Computed values

DFT (PBEsol) gives ScSbO3 (R3m) a mean atomic volume of 14.5 A^3/atom.
r2SCAN meta-GGA predicts that neutral interstitial C in Zr2AuAg (P4/mmm) (simulation box of 32 atoms) has a max. displacement of host atoms of 0.190 Å.
DFT (PBEsol) predicts that the (100) surface of Hf2Ni2Sn (P42/mnm) (3.5 Å film) has a surface energy of 2.12 J m⁻².
MS-PBEl gives HoTlS2 (R-3m) (remark: not the ground state) a net magnetization of 1.00 μ_B/atom.